formula & symmetry & system & functional & remark & result & measured \\
\hline
cryolite-type Na3ScCl6 & - & - & DFT (PBE) & - & lattice constant a 6.785 Å; lattice constant b 7.206 Å; lattice constant c 12.13 Å; density 2.203 g/cm³; mean distance to the nearest neighbour 2.600 Å; β of the conventional cell 123.9 ° & - \\
Pd2GaSb & Pmn21 & - & vdW-DF-cx & - & density of states within about 0.2 eV of the Fermi level 0.290 states/eV per atom & - \\
ordered Zr0.25Ti0.75Si2 & Amm2 & - & PET-MAD-S 1.6 (machine-learned potential) & - & formation energy -0.6 eV/atom & - \\
AlSc2InN4 & P4/mmm & - & SevenNet-0 (machine-learned potential) & - & lowest optical phonon at the zone centre (negative if imaginary) -329.2 cm⁻¹ & - \\
Mg2CdZn3O6 & Cm & - & DFT (PBEsol) & doubtful & mean electronic relative permittivity 4.511; long-wavelength refractive index (mean over directions) 2.124 & - \\
CoPdNi2 & Pmm2 & (010) biaxial strain, ε = +2.4% & DFT (PBEsol) & - & lattice constant a 2.622 Å; lattice constant b 4.014 Å; lattice constant c 4.535 Å; density 9.834 g/cm³; mean distance to the nearest neighbour 2.480 Å; shortest distance from Ni to its first shell of neighbours 2.449 Å & - \\
BaSnP2O8 & C2/m & +0.8% uniaxial strain along [001] & DFT (PBEsol) & - & theoretical smallest direct gap 4.007 eV & unstrained BaSnP2O8 (C2/m): optical gap = 3.65 eV (UV absorption edge, UV-Vis absorption) \\
ordered Mo0.5W0.5S2 & P-6m2 & (0001) biaxial strain, ε = -2% & GFN1-xTB (tight binding) & doubtful: it relaxed to a cell whose proportions differ from the given one's by over 8% & lowest optical phonon at the zone centre (negative if imaginary) 24.31 cm⁻¹ & - \\
TaNbVN3 & P-6 & (0001) biaxial strain, ε = -3% & DFT (PBE) & - & energy relative to the unstrained cell 40.52 meV/atom; mean in-plane stress, positive in tension -20.18 GPa & - \\
HfZrGe2O8 & C2/m & +1.5% uniaxial strain along [010] & DFT (PBE) & - & longest distance from Hf to its first shell of neighbours 2.110 Å; mean transverse strain -0.479 % & - \\
Mg6AuAg & P4/mmm & P4/mmm ordering, 33% unlike pairs & DFT (PBEsol) & - & density of states within about 0.4 eV of the Fermi level 0.338 states/eV per atom & - \\
Ni6Li6Zn2SnGe & Fmm2 & - & DFT (PBE) & - & density of states within about 0.4 eV of the Fermi level 0.611 states/eV per atom & - \\